Simulation summary

We ran r2SCAN+rVV10 on InPSeS<sub>3</sub> in P1 and found that its bulk modulus is 26 GPa. When CuZnSe<sub>2</sub>O<sub>6</sub> in P2<sub>1</sub>/c is calculated with r2SCAN+U, the other spins edge below the valence band top is 0.02 eV and the other spins edge above the conduction band bottom is 2.55 eV. When Sr3Al2TiO9 in P-3m1 is calculated with r²SCAN, the magnetisation is 0.14 T and the spin polarisation at Fermi level is -83 %. We ran r²SCAN on ZnAu<sub>4</sub>Hf in C2/m and found that its states at Fermi level with spin-orbit coupling is 0.29 per eV per atom. We ran r²SCAN on In5Ga2Sn in P-1 and found that its width of hyperbolic range is 0.00 eV and its mean interband ε2 from 800 to 2500 nm is 71. We ran r²SCAN on Ir<sub>7</sub>Y<sub>4</sub>Ge<sub>6</sub> in Im-3m and found that its colour CIELAB (L*) is 77, its colour CIELAB (a*) is -5, its colour CIELAB (b*) is 1 and its colour CIELAB (C*) is 5. When SrInBr2Cl in P21/m is calculated with HSE, the calculated least direct gap is 3.67 eV and the calculated band gap with spin-orbit coupling is 3.50 eV. We ran r²SCAN on K2ZnSnF6 in R-3 and found that its distance to the next valence band is 2.36 eV. We ran r²SCAN on Ir<sub>2</sub>NiV in P4/mmm and found that its mean Bader charge (V) is 1.36 e, its mean Bader charge (Ni) is 0.08 e and its mean Bader charge (Ir) is -0.72 e. When In in Cmce is calculated with r²SCAN, the colour CIELAB (L*) is 90, the colour CIELAB (a*) is -3, the colour CIELAB (b*) is 1 and the colour CIELAB (C*) is 3. We ran r²SCAN on 121Sb Mössbauer spectroscopy of CrZr<sub>10</sub>Sb<sub>4</sub>As in I422 and found that its isomer shift against InSb (Sb) is 2.20 mm/s, its quadrupole coupling (Sb) is 5.25 mm/s, its field gradient Vzz (Sb) is 12.0 ×10²¹ V/m² and its field gradient's asymmetry (Sb) is 0.98. We ran r²SCAN on CaPtSbO6 in P-31c (remark: metallic, and in good metals electrons carry most of the heat) and found that its bulk over shear modulus is 2.22, its longitudinal sound speed is 5.31 km/s, its transverse sound speed is 2.82 km/s, its mean sound speed is 3.15 km/s, its Debye temperature is 397 K and its minimum lattice thermal conductivity is 1.1 W/(m K).